Relaxed structures from a DFT study of CH2CHC adsorbed on Si-terminated Mo5Si3(110)

They can include metastable forms and reference structures, such as a clean host or a free molecule. Learned potentials proposed many of the starting structures, and made any amorphous part.

A slab (C3H3Mo30Si24), relaxed in rev-vdW-DF2 with the first 21 atoms held:
60
Lattice="10.0396 0 0 -0.743 10.012 0 0 0 22.5" pbc="T T F"
Si 9.141 0.834 6
Si 7.344 2.503 6
Si 5.547 4.172 6
Si 3.75 5.84 6
Si 1.953 7.509 6
Si 0.156 9.178 6
Mo 6.842 0.161 7.01
Mo 1.4 1.508 7.01
Mo 3.248 3.498 7.01
Mo 7.846 4.845 7.01
Mo -0.346 6.835 7.01
Mo 4.251 8.183 7.01
Si 4.121 0.834 7.129
Si 0.527 4.172 7.129
Si 6.973 7.509 7.129
Mo 8.93 2.409 8.058
Mo 5.758 2.597 8.058
Mo 5.335 5.746 8.058
Mo 2.164 5.935 8.058
Mo 1.741 9.083 8.058
Mo 8.61 9.272 8.058
Si 0.777 0.837 9.378
Si 7.471 0.819 9.389
Mo 3.231 1.667 9.431
Mo 1.403 3.362 9.433
Si 3.854 4.193 9.379
Si 7.224 4.168 9.376
Mo -0.352 5 9.429
Mo 7.852 6.695 9.431
Si 0.286 7.516 9.391
Si 3.6 7.513 9.359
Mo 6.073 8.328 9.445
Mo 4.991 0.031 9.488
Mo 8.927 2.422 10.72
Mo 5.729 2.562 10.719
Mo 5.352 5.748 10.724
Mo 1.772 9.122 10.748
Mo 8.575 9.276 10.707
Mo 2.164 5.952 10.787
Mo 1.387 1.53 11.73
Mo 3.241 3.464 11.72
Mo 7.878 4.875 11.722
Mo -0.364 6.835 11.748
Mo 4.323 8.081 11.722
Mo 6.818 0.193 11.833
Si 0.531 4.179 11.834
Si 6.992 7.508 11.831
Si 4.052 0.869 11.966
Si 7.341 2.544 12.748
Si 5.569 4.154 12.726
Si 0.079 9.188 12.697
Si 9.137 0.857 12.773
Si 3.787 5.765 12.781
Si 1.918 7.585 12.852
C 4.446 9.846 13.11
C 4.124 8.784 13.969
C 2.732 8.389 14.432
H 4.954 8.309 14.508
H 2.123 9.255 14.743
H 2.779 7.674 15.266

A slab (C3H3Mo30Si24), relaxed in rev-vdW-DF2 with the first 21 atoms held:
60
Lattice="10.0396 0 0 -0.743 10.012 0 0 0 22.5" pbc="T T F"
Si 9.141 0.834 6
Si 7.344 2.503 6
Si 5.547 4.172 6
Si 3.75 5.84 6
Si 1.953 7.509 6
Si 0.156 9.178 6
Mo 6.842 0.161 7.01
Mo 1.4 1.508 7.01
Mo 3.248 3.498 7.01
Mo 7.846 4.845 7.01
Mo -0.346 6.835 7.01
Mo 4.251 8.183 7.01
Si 4.121 0.834 7.129
Si 0.527 4.172 7.129
Si 6.973 7.509 7.129
Mo 8.93 2.409 8.058
Mo 5.758 2.597 8.058
Mo 5.335 5.746 8.058
Mo 2.164 5.935 8.058
Mo 1.741 9.083 8.058
Mo 8.61 9.272 8.058
Mo 5.016 0.013 9.411
Si 0.778 0.822 9.384
Si 7.47 0.835 9.401
Mo 3.232 1.651 9.385
Mo 1.403 3.35 9.426
Si 3.87 4.186 9.392
Si 7.213 4.172 9.385
Mo -0.359 4.987 9.427
Mo 7.856 6.692 9.418
Si 0.293 7.512 9.399
Si 3.625 7.507 9.399
Mo 6.084 8.335 9.443
Mo 8.947 2.42 10.743
Mo 8.594 9.267 10.748
Mo 5.753 2.585 10.751
Mo 5.354 5.763 10.769
Mo 2.148 5.922 10.765
Mo 1.76 9.102 10.777
Si 4.071 0.866 11.712
Mo 1.407 1.516 11.732
Mo 3.212 3.392 11.72
Mo 7.878 4.876 11.729
Mo -0.39 6.808 11.748
Mo 6.851 0.17 11.821
Si 0.526 4.175 11.837
Si 6.999 7.487 11.799
Mo 4.348 8.248 11.858
Si 9.155 0.85 12.797
Si 7.374 2.534 12.776
Si 5.552 4.153 12.768
Si 3.694 5.627 12.755
Si 1.913 7.524 12.767
Si 0.141 9.165 12.786
C 3.472 7.188 13.743
C 4.706 9.363 13.915
C 4.618 7.943 14.102
H 5.656 9.832 14.231
H 3.83 9.976 14.152
H 5.528 7.4 14.386

A slab (C3H3Mo30Si24), relaxed in rev-vdW-DF2 with the first 21 atoms held:
60
Lattice="10.0396 0 0 -0.743 10.012 0 0 0 22.5" pbc="T T F"
Si 9.141 0.834 6
Si 7.344 2.503 6
Si 5.547 4.172 6
Si 3.75 5.84 6
Si 1.953 7.509 6
Si 0.156 9.178 6
Mo 6.842 0.161 7.01
Mo 1.4 1.508 7.01
Mo 3.248 3.498 7.01
Mo 7.846 4.845 7.01
Mo -0.346 6.835 7.01
Mo 4.251 8.183 7.01
Si 4.121 0.834 7.129
Si 0.527 4.172 7.129
Si 6.973 7.509 7.129
Mo 8.93 2.409 8.058
Mo 5.758 2.597 8.058
Mo 5.335 5.746 8.058
Mo 2.164 5.935 8.058
Mo 1.741 9.083 8.058
Mo 8.61 9.272 8.058
Mo 5.001 0.026 9.424
Si 0.766 0.833 9.382
Si 7.463 0.842 9.383
Mo 3.226 1.655 9.424
Mo 1.399 3.36 9.425
Si 3.867 4.163 9.373
Si 7.239 4.164 9.379
Si 0.255 7.491 9.428
Si 3.622 7.521 9.368
Mo 6.079 8.34 9.417
Mo -0.364 5.01 9.462
Mo 7.839 6.705 9.506
Mo 8.941 2.423 10.732
Mo 5.747 2.597 10.713
Mo 5.348 5.764 10.698
Mo 2.179 5.937 10.723
Mo 1.739 9.081 10.698
Mo 8.593 9.22 10.718
Mo 6.836 0.176 11.744
Mo 1.414 1.562 11.724
Mo 3.217 3.487 11.729
Mo 4.276 8.213 11.719
Si 4.119 0.843 11.825
Si 0.517 4.2 11.796
Mo 7.761 4.83 11.808
Si 6.843 7.593 11.926
Mo -0.222 6.84 12.045
Si 9.141 0.812 12.725
Si 5.492 4.157 12.747
Si 3.777 5.841 12.718
Si 0.194 9.262 12.732
Si 7.337 2.499 12.787
Si 2.069 7.566 12.767
C 7.872 6.508 13.052
C 8.729 6.917 14.096
H -0.189 5.07 14.326
C -0.159 6.156 14.39
H 8.586 7.893 14.579
H 0.576 6.563 15.089
